Simulation summary

Compound & Case & Method & Strain energy [meV per atom] & 2D uniaxial stress σ (positive in tension) [N/m] \\
\hline
thallium gallium telluride & free-standing 2D crystal, +1.5% uniaxial strain in its plane, at right angles to a shortest lattice vector, other dimensions held & PET-OMat-S+D3(BJ) (machine-learned potential) & 1.192 & 0.639 \\